Calculated properties

Q: What does transition-state theory on rev-vdW-DF2//r2SCAN+rVV10 give for the reaction O-MoCl3(OH)* + H2O → O-MoCl2(OH)2* + HCl (co-reactant's ligand exchange; following O-H* + MoCl5 → O-MoCl4* + HCl and then O-MoCl4* + H2O → O-MoCl3(OH)* + HCl; the grafted Mo is bonded to one O of the surface) on hydroxylated (101) surface of α-cristobalite SiO₂, 4.9 OH nm⁻², all single silanols (1.63 nm² supercell) (remark: r2SCAN+rVV10 missed its lab check on barriers; the products lie above the transition state)?
A: The log10 of the number of barrier crossings per second per free site from the gas at 1 Torr, 200 °C is 3.3, the log10 of the number of barrier crossings per second per free site from the gas at 1 Torr, 300 °C is 3.0, the log10 of the number of barrier crossings per second per free site from the gas at 1 Torr, 400 °C is 2.7, the common logarithm of the rate constant in s⁻¹ for the adsorbed reactant to cross the barrier at 100 °C is 2.5, the common logarithm of the rate constant in s⁻¹ for the adsorbed reactant to cross the barrier at 200 °C is 4.5 and the common logarithm of the rate constant in s⁻¹ for the adsorbed reactant to cross the barrier at 300 °C is 5.7.

Task: estimate the transition-state theory on HSE06-D3(BJ)//r2SCAN+rVV10 result for the reaction C2H2(g) → C2H2* (addition to dangling bonds; one C atom bonds to each site) at two neighbouring atoms of a step's edge (bare Si and bare Si) on otherwise H-covered 4H-SiC(000-1) with bilayer steps (2.62 nm² cell) (remark: r2SCAN+rVV10 missed its lab check on barriers; a spin crossing wasn't calculated; a structure isn't fully relaxed; its electronic state is in doubt).
Answer: log10 of the number of barrier crossings per second per free site from the gas at 1 Torr, 1100 °C 4.6, log10 of the number of barrier crossings per second per free site from the gas at 1 Torr, 1350 °C 4.6 and log10 of the number of barrier crossings per second per free site from the gas at 1 Torr, 1600 °C 4.6

Q: What does transition-state theory on RPBE//r2SCAN+rVV10 give for the etch step (*Si)2(*SiF)SiF + H2O(g) → (*Si)2SiF(OH) + *SiHF (H2O breaking the Si-Si dimer bond) on Si(100)-(2×1), with one F on each dimer atom (1.18 nm² cell) (remark: r2SCAN+rVV10 missed its lab check on barriers)?
A: The decadic logarithm of the barrier-crossing frequency per vacant site in s⁻¹ from the gas at 1 Torr and 25 °C is -17.5, the decadic logarithm of the barrier-crossing frequency per vacant site in s⁻¹ from the gas at 1 Torr and 250 °C is -9.0 and the decadic logarithm of the barrier-crossing frequency per vacant site in s⁻¹ from the gas at 1 Torr and 600 °C is -4.4.

Task: estimate the transition-state theory on RPBE//r2SCAN+rVV10 result for the etch step HCl(g) → Cl (on 1 Ti) + H (on 1 O) (HCl splitting its H-Cl bond, starting over Ti and O) on fluorinated anatase TiO2(001), with 4.7 terminal F per nm² (1.28 nm² cell) (remark: not checked against measurements).
Answer: common logarithm of the reaction frequency per free site in s⁻¹ at 25 °C, gas supplied at 1 Torr -7.5, common logarithm of the reaction frequency per free site in s⁻¹ at 250 °C, gas supplied at 1 Torr -3.0 and common logarithm of the reaction frequency per free site in s⁻¹ at 600 °C, gas supplied at 1 Torr -0.4

Q: What does transition-state theory on rev-vdW-DF2//r2SCAN+rVV10 give for the reaction Ge2H6(g) + H* → GeH3* + GeH4(g) (exchange with a surface group; the molecule's Ge atom gives one of its own H atoms to the leaving group, and takes the surface's) at a surface Ge atom on H-terminated Ge(001)-(2×1) (2.56 nm² supercell) (remark: not checked against measurements)?
A: The log10 of the number of barrier crossings per second per free site from the gas at 1 Torr, 300 °C is -6.8, the log10 of the number of barrier crossings per second per free site from the gas at 1 Torr, 400 °C is -5.3, the log10 of the number of barrier crossings per second per free site from the gas at 1 Torr, 500 °C is -4.1, the common logarithm of the rate constant in s⁻¹ for the adsorbed reactant to cross the barrier at 300 °C is 1.7, the common logarithm of the rate constant in s⁻¹ for the adsorbed reactant to cross the barrier at 400 °C is 3.5 and the common logarithm of the rate constant in s⁻¹ for the adsorbed reactant to cross the barrier at 500 °C is 4.9.

Q: What does transition-state theory on ωB97M-V//r2SCAN+rVV10 give for the etch step (*Ge)2(*SiH)GeF + HF(g) → (*Ge)(*SiH)GeF2 + *GeH (HF breaking the Ge-Ge back bond) on Si₀.₅Ge₀.₅(100)-(2×1) surface, each dimer atom capped by one H (1.22 nm² supercell) (remark: r2SCAN+rVV10 missed its lab check on barriers; one random arrangement of the alloy)?
A: The common logarithm of the reaction frequency per free site in s⁻¹ at 25 °C, gas supplied at 1 Torr is -19.3, the common logarithm of the reaction frequency per free site in s⁻¹ at 250 °C, gas supplied at 1 Torr is -9.8, the common logarithm of the reaction frequency per free site in s⁻¹ at 600 °C, gas supplied at 1 Torr is -4.6, the lg(k/s⁻¹) at 25 °C, reactant already adsorbed is -17.9, the lg(k/s⁻¹) at 250 °C, reactant already adsorbed is -4.9 and the lg(k/s⁻¹) at 600 °C, reactant already adsorbed is 2.1.

Q: What does transition-state theory on RPBE//r2SCAN+rVV10 give for the reaction N-AlCl2* + NH3 → N-AlCl(NH2)* + HCl (co-reactant's ligand exchange; following N-H* + AlCl3 → N-AlCl2* + HCl; the grafted Al is bonded to one N and two NH2 of the surface) on β-Si3N4(0001) with 6.0 NH2 and 6.0 NH per nm² (1.50 nm² cell) (remark: r2SCAN+rVV10 missed its lab check on barriers; the products lie above the transition state)?
A: The log10 of the number of barrier crossings per second per free site from the gas at 1 Torr, 100 °C is -9.8, the log10 of the number of barrier crossings per second per free site from the gas at 1 Torr, 200 °C is -7.2, the log10 of the number of barrier crossings per second per free site from the gas at 1 Torr, 300 °C is -5.5 and the log10 of the number of barrier crossings per second per free site from the gas at 1 Torr, 400 °C is -4.3.

Task: estimate the transition-state theory on rev-vdW-DF2//r2SCAN+rVV10 result for the ligand transfer O* + SOCl2 → O-SOCl* + Cl*, which hands Cl to a top W atom (originally bonded to 5 O) on clean monoclinic WO₃(001) surface (1.08 nm² supercell) (remark: not checked against measurements).
Answer: common logarithm of the reaction frequency per free site in s⁻¹ at 150 °C, gas supplied at 1 Torr -1.2, common logarithm of the reaction frequency per free site in s⁻¹ at 250 °C, gas supplied at 1 Torr -1.0, common logarithm of the reaction frequency per free site in s⁻¹ at 350 °C, gas supplied at 1 Torr -0.8, lg(k/s⁻¹) at 150 °C, reactant already adsorbed 3.9, lg(k/s⁻¹) at 250 °C, reactant already adsorbed 5.5 and lg(k/s⁻¹) at 350 °C, reactant already adsorbed 6.6

Task: estimate the transition-state theory on HSE06-D3(BJ)//r2SCAN+rVV10 result for the ligand transfer F* + BCl3 → Cl* + BFCl2, which hands Cl to the added Hf atom (originally bonded to 6 F) on HfF4(100) with one added HfF4 unit (1.52 nm² cell) (remark: r2SCAN+rVV10 missed its lab check on barriers; a higher saddle may lie on the way).
Answer: common logarithm of the reaction frequency per free site in s⁻¹ at 150 °C, gas supplied at 1 Torr 3.6, common logarithm of the reaction frequency per free site in s⁻¹ at 250 °C, gas supplied at 1 Torr 3.0, common logarithm of the reaction frequency per free site in s⁻¹ at 350 °C, gas supplied at 1 Torr 2.7, lg(k/s⁻¹) at 150 °C, reactant already adsorbed 8.1, lg(k/s⁻¹) at 250 °C, reactant already adsorbed 9.2 and lg(k/s⁻¹) at 350 °C, reactant already adsorbed 10.0

Task: estimate the transition-state theory on rev-vdW-DF2//r2SCAN+rVV10 result for the reaction SiH2Cl2(g) → SiH2Cl* + Cl* (dissociative adsorption) at the two atoms of one dimer (bare Si and bare Si) on H-precovered Si(001)-(2×1), reaction site excepted, with one Sn atom in the subsurface directly under the site (2.36 nm² supercell) (remark: r2SCAN+rVV10 missed its lab check on barriers).
Answer: log10 of the number of barrier crossings per second per free site from the gas at 1 Torr, 400 °C 2.8, log10 of the number of barrier crossings per second per free site from the gas at 1 Torr, 600 °C 2.5, log10 of the number of barrier crossings per second per free site from the gas at 1 Torr, 800 °C 2.4, log10 of the number of barrier crossings per second per free site from the gas at 1 Torr, 1000 °C 2.3, common logarithm of the rate constant in s⁻¹ for the adsorbed reactant to cross the barrier at 400 °C 11.1 and common logarithm of the rate constant in s⁻¹ for the adsorbed reactant to cross the barrier at 600 °C 11.2

Task: estimate the transition-state theory on ωB97M-V//r2SCAN+rVV10 result for the ligand transfer F* + HCOOH → HCOO* + HF, which hands HCOO to a top Hf atom (originally bonded to 5 F and 1 O) on amorphous HfO2 with 6.7 F per nm² (1.19 nm² cell) (remark: r2SCAN+rVV10 missed its lab check on barriers; a lower path may exist; one patch of a glass that a learned potential made; the barrier may be largely the molecule's release from another site; the products lie above the transition state; the surface is metastable, as it has a lower form).
Answer: common logarithm of the reaction frequency per free site in s⁻¹ at 350 °C, gas supplied at 1 Torr 2.8, lg(k/s⁻¹) at 150 °C, reactant already adsorbed -0.1, lg(k/s⁻¹) at 250 °C, reactant already adsorbed 2.4 and lg(k/s⁻¹) at 350 °C, reactant already adsorbed 4.0